{"compound": "In dangling bond (backed by two As and one O) with Si in place of the In near the interface of HfO2 on In-terminated InAs(001)", "system": "0.2 Å below interface 1 on the InAs side, top HfO2/cation-terminated InAs(001) interface", "method": "TASK", "remark": "one site in one model; one charge is only metastable; a nearby site is lower; a lower state of another sort isn't counted; its depth differs with its charge; the same calculation in HSE06 missed its lab check", "transition level above valence band of InAs (+2/+1) [eV]": -0.71}